Calculated properties

monoclinic Sr2SnS3 (No. 15), (100) surface, 12.6 Å film by HISS => computed band gap Eg 1.9 eV
hexagonal Ta3AlB8 (No. 191), niobium replacing tantalum (site 1 of 2), 1 in 12 by DFT-PBEsol => energy of substitution -0.2 eV
Ag4TeSe3S2 (Cm) by BEEF-vdW => electronic density of states near the Fermi level (within about 0.4 eV) 0.484 states/eV per atom
rhombohedral SrAu2Cu (No. 166), (11-20) surface, 11.1 Å film by DFT-PBEsol => surface energy 0.9 J/m2